First-principles data

compound  space group  system  functional  energy difference ΔE with respect to the unstrained lattice [meV per atom]  mean in-plane stress σ_∥ (positive = tensile) [GPa]
PbMg₂  Fm3̄m  -1.5% (001) biaxial strain  PBEsol  2.958  -1.179